First-principles data

PBEsol ΔSCF on HSE06 geometries gives a Si atom (bonded to 4 Si at 2.39 to 2.55 Å; 0.8 Å from the defect's centre; 4.2 Å into the Si from the interface) at a Si vacancy (charge -1; spin moment 1 μB; 4.8 Å into the Si from the interface) in a stack of SiO₂-covered Si(001) (model #3) (remark: atoms' shifts narrowly missed their lab check; one small model of the interface; the mean of any spin-split line; atoms move off their sites; the frozen core made Si's shifts 12% too large in test molecules) a Si 2p XPS chemical shift from the mean binding energy inside the defect-free silicon of 0.09 eV.

r2SCAN ΔSCF on HSE06 geometries gives a Si atom (bonded to 1 H at 1.48 Å and 3 C at 1.89 to 1.91 Å; 0.6 Å into the 4H-SiC from the interface at the Si face (0001) of 4H-SiC) in a stack of SiO2 on the polar faces of 4H-SiC (model 3) (remark: atoms' shifts narrowly missed their lab check; one small model of the interface; the frozen core made Si's shifts 12% too large in test molecules) a silicon 2p binding energy minus its average over the interior of the 4H-SiC of -0.05 eV.

HSE06 ΔSCF on r2SCAN geometries gives the Ge_Si-Sb_Si associate in diamond cubic Si (Fd3̄m) (charge +1, atom: Si with 3 Si at 2.34 to 2.35 Å and 1 Sb at 2.55 Å, 2.6 Å from the defect) (remark: such values missed their lab check; one k-point can split like atoms by about 0.3 eV; the frozen core may make Si's shifts 10 to 20% too large) a Si 2p binding energy shift with respect to the pristine bulk of 0.60 eV.